Computed values

formula, case, functional, remark, result
OH-terminated amorphous SiO2 (4.1 OH nm⁻²), "reaction O-H* + MoO2Br2 → O-MoO2Br* + HBr at a full inhibitor layer of bis(dimethylamino)dimethylsilane (bound by SiMe2(NMe2)2 + H* → SiC4H12N* + C2H7N; 2.1 per nm²), 1.45 nm² cell, gas at 10 Pa", transition-state theory on HSE06-D3(BJ)//r2SCAN+rVV10, not checked against measurements; an unconfirmed saddle; one patch of a glass that a learned potential made; the slab has a lower form; with estimated vibrations, "Arrhenius activation energy of the reaction from the adsorbed state at 400 °C 0.82 eV; lg(k/s⁻¹) for the reaction starting from the adsorbed state, 400 °C 7.1; log10 kr (reverse reaction, kr in s⁻¹) at 400 °C 10.8; log10 of the reactive sticking probability at 400 °C -5.1"
a-Si3N4 with an areal density of 4.3 per nm² for NH2 and 4.3 per nm² for NH, "reaction N-H* + Ti(NMe2)4 → N-Ti(NMe2)3* + HNMe2 (Ti(NMe2)4 = tetrakis(dimethylamido)titanium) at a full inhibitor layer of acetic acid (bound by AcOH + NH2* → C2H3O2* + NH3; 4.3 per nm²), 1.16 nm² cell, gas at 10 Pa", transition-state theory on HSE06-D3(BJ)//r2SCAN+rVV10, not checked against measurements; its edge-sharing tetrahedra may be unusually reactive; one patch of a glass that a learned potential made; the slab has a lower form; with estimated vibrations, "Arrhenius activation energy of the reaction from the adsorbed state at 250 °C 1.60 eV; lg(k/s⁻¹) for the reaction starting from the adsorbed state, 250 °C -5.2; log10 kr (reverse reaction, kr in s⁻¹) at 250 °C 12.6; log10 of the reactive sticking probability at 250 °C -17.1"